{"formula": "FeN2F2", "sg": "C2/m, #12", "xc": "r2SCAN+rVV10", "VB1–VB2 splitting in the spin channel of the VBM [eV]": 2.05}